| crystal | symmetry | functional | static permittivity | experiment |
|---|---|---|---|---|
| Y3GaO6 | Cmc21 | r2SCAN+rVV10 | 13 | - |
| RbBiO2 | C2/c | r2SCAN | 12 | - |
| Pb2PtO4 | Pbam | r2SCANh | 12 | - |
| barium trimolybdate (BaMo3O10) | P21/c | r2SCANh | 22 | - |
| K2ZnSi2O6 | C2221 | r2SCAN | 7 | - |
| ordered Mg0.25Zn0.75S | P-43m | HSEsol | 8 | - |
| LiInCr4S8 | F-43m | r2SCAN, with HSE06's ε∞ | 10 | - |
| CaPdF4 | I4/mcm | r2SCAN+rVV10 | 6 | - |
| aluminum vanadate (AlVO4) | P-1 | r2SCAN+U | 9 | - |
| BaMg2S3 | Immm | r2SCAN+rVV10 | 14 | - |
| ilmenite-type magnesium metastannate | - | r2SCAN | 10 | MgSnO3 (phase not stated): static permittivity 33 (ceramic, 293 K, at 1 MHz) |
| SrSnTeO6 | P312 | r2SCAN | 9 | - |